crystal  symmetry  system  theory  bulk modulus [GPa]  measured
Al2N4NbW  P3m1, trigonal  -  PET-MAD-S 1.6 (machine-learned potential)  234  -
GaInSe3  P6_3/mmc, hexagonal  -  MACE-MPA-0 (machine-learned potential)  54  -
CuPt-ordered InGaSb2  R3m  -  LDA  50  -
Li2O6SbTa  R-3, rhombohedral  -  PET-OMat-S (machine-learned potential)  144  -
Co2IrRu  C2/m, monoclinic  -  PET-OMat-S (machine-learned potential)  208  -
AlGaIn2O6  R3, rhombohedral  -  MACE-MPA-0 (machine-learned potential)  180  -
h-MgO  P63/mmc  -  TPSS  130  MgO (Fm-3m): bulk modulus 162.2 GPa (298 K, isothermal)
AsCCsLu2  P4mm, tetragonal  -  PET-OMat-S (machine-learned potential)  29  -
N2SiZn  P2_1/c, monoclinic  -  PET-MAD-S 1.6 (machine-learned potential)  182  -
CaO4SrV  I4mm, tetragonal  -  SevenNet-0 (machine-learned potential)  135  -
InScN2  P-4m2  -  PBE  130  -
BaO6PbZr2  Cmmm, orthorhombic  -  MACE-MPA-0 (machine-learned potential)  148  -
AlAs2In2N  I-4m2, tetragonal  -  PBE  71  -
Al3As2P  Imm2, orthorhombic  -  r2SCAN+rVV10  82  -
AgAlAs2P2  C2  -  PBEsol  58  -
Ag3Ca3PSb2  P-6, hexagonal  -  PBEsol  66  -
CoMn4P  P4/mcc, tetragonal  -  MACE-MPA-0 (machine-learned potential)  169  -
In2AlN3  I-4m2  -  PBE  143  -
GaN2Y  P4/mmm, tetragonal  at the lattice parameters of YInN2  PBE  102  -
As3Ga2In  P6_3mc, hexagonal  -  GFN1-xTB (tight binding)  59  -
N2SnZn  P3m1, trigonal  -  PET-OMat-S (machine-learned potential)  124  -
Au2InMgSn  P-6m2, hexagonal  -  MACE-MPA-0 (machine-learned potential)  60  -
Ag3Au3Sn2  Pm  -  PET-OMat-S (machine-learned potential)  74  -
Heusler GeLiPd2  -  -  PBEsol  142  -